Computed values

Formula & Symmetry & Case & Theory & Result \\
\hline
tetragonal HfN$_{4}$Ti$_{3}$ & P4/mmm, No. 123 & point defect C$_{\mathrm{N}}$ (next to 6 Ti), C doping level: 6.25% & GGA-PBEsol & electronic density of states near the Fermi level (within about 0.4 eV) 0.399 states/eV per atom \\
orthorhombic HfSi$_{4}$Ti & Amm2, No. 38 & - & GGA-PBE & electronic density of states near the Fermi level (within about 0.4 eV) 0.270 states/eV per atom \\
SnGe3 & P3m1 & neutral Ge vacancy (site 2 of 9), 36-atom cell & revTPSS & electronic density of states near the Fermi level (within about 0.4 eV) 0.230 states/eV per atom \\
orthorhombic Ru$_{2}$Si & Pnma, No. 62 & neutral point defect v$_{\mathrm{Ru}}$ (site 2 of 2), 24-atom supercell & GGA-PBE & electronic density of states near the Fermi level (within about 0.4 eV) 0.859 states/eV per atom \\
tetragonal Co$_{2}$Fe$_{3}$Mn$_{3}$ & P-4m2, No. 115 & point defect Ag$_{\mathrm{Mn}}$ (next to 4 Fe and 4 Mn), 1-in-12 replacement & r²SCAN & electronic density of states near the Fermi level (within about 0.4 eV) 0.690 states/eV per atom; spin polarisation near the Fermi level -13.79 %; total magnetization of the cell 81.02 μ_B; maximum local spin moment 3.278 μ_B \\
tetragonal SiSn$_{3}$ & P-4m2, No. 115 & - & GGA-PBEsol & electronic density of states near the Fermi level (within about 0.4 eV) 0.438 states/eV per atom; direction-averaged Drude plasma frequency 8.730 eV; free-carrier plasma energy in the ab plane 8.940 eV; c-axis unscreened plasma energy 8.295 eV; direction-averaged resistivity scaling figure of merit (ρ$_{0λ}$) 8.438 10⁻¹⁶ Ω m²; in-plane ρλ product 8.213 10⁻¹⁶ Ω m² \\
orthorhombic S$_{4}$TaW & Pmma, No. 51 & - & PBE+D3(BJ) & electronic density of states near the Fermi level (within about 0.4 eV) 0.405 states/eV per atom; VRH shear modulus G 38.88 GPa; VRH Young's modulus 96.11 GPa; Poisson's ratio ν$_{H}$ in the Hill approximation 0.236 \\
Sc2ZrAs2Se2 & Pmmm & Sn substituting for Sc (next to 4 As and 2 Se), under +4.5% of biaxial strain in the (010) plane ({001} on the underlying tetragonal axes), 25% Sn & AM05 & electronic density of states near the Fermi level (within about 0.4 eV) 0.326 states/eV per atom \\
orthorhombic AlB$_{2}$N$_{2}$P & Imm2, No. 44 & - & revTPSS & electronic density of states near the Fermi level (within about 0.4 eV) 0.176 states/eV per atom \\
orthorhombic N$_{7}$Ti$_{4}$Zr$_{3}$ & Immm, No. 71 & point defect Sn$_{\mathrm{Ti}}$ (site 2 of 2), Sn doping level: 25% & LAK & electronic density of states near the Fermi level (within about 0.4 eV) 0.386 states/eV per atom \\
trigonal Hf$_{2}$N$_{6}$Nb$_{3}$Ti & P3m1, No. 156 & point defect C$_{\mathrm{N}}$ (site 1 of 6), 1-in-24 replacement & GGA-PBE & electronic density of states near the Fermi level (within about 0.4 eV) 0.318 states/eV per atom \\
orthorhombic GeNiPdSi & Pmn2$_{1}$, No. 31 & point defect Al$_{\mathrm{Ge}}$, 1-in-8 replacement & GGA-PBEsol & electronic density of states near the Fermi level (within about 0.4 eV) 0.284 states/eV per atom \\
HfZrTi2Si4 & Pm & - & r²SCAN & electronic density of states near the Fermi level (within about 0.4 eV) 0.330 states/eV per atom \\
L12 Cu$_{3}$Pd & Pm-3m, No. 221 & - & GGA-PBE & electronic density of states near the Fermi level (within about 0.4 eV) 0.365 states/eV per atom; direction-averaged Drude plasma frequency 6.835 eV; direction-averaged resistivity scaling figure of merit (ρ$_{0λ}$) 8.244 10⁻¹⁶ Ω m²; ΔE$_{mix}$ vs. Fm-3m Pd and Fm-3m Cu -103.9 meV/atom \\
Al$_{4}$Nb$_{3}$TaTe$_{16}$ & - & sheet & GGA-PBEsol & electronic density of states near the Fermi level (within about 0.4 eV) 0.412 states/eV per atom; alloy formation energy referenced to the corresponding AlNbTe$_{4}$ and AlTaTe$_{4}$ sheets -0.283 meV/atom \\
cubic Al$_{4}$PrY & F-43m, No. 216 & point defect Ge$_{\mathrm{Al}}$, Ge doping level: 25% & GGA-PBE & electronic density of states near the Fermi level (within about 0.4 eV) 1.255 states/eV per atom; spin polarisation near the Fermi level 63.28 %; total magnetization of the cell 2.303 μ_B; maximum local spin moment 2.012 μ_B \\